Calculated properties

compound & case & theory & work function [eV] \\
\hline
(1 1 1) Cu3Au-type Au$_3$Li surface & 9.2 Å film & PBE & 4.57 \\
(0 0 1) alpha-HgNa surface & 8.0 Å film & r²SCAN & 2.92 \\